DFT results

At the r²SCAN level, Ti in hcp Ru at the symmetric tilt grain boundary with boundary plane (101̄2) and rotation axis [12̄10] (replacing ruthenium 2.9 Å from the grain-boundary plane, one solute atom for every 0.69 nm²) (remark: this method missed its lab check) shows a segregation energy relative to a substitutional site in bulk Ru (negative = favorable segregation) of -0.16 eV.